a nickel(001) coating on β-silicon nitride-type silicon nitride (10$\bar{1}$0) was studied in r2SCAN+rVV10 with HSE06 band edges, where its n-type SBH equals 3.68 eV.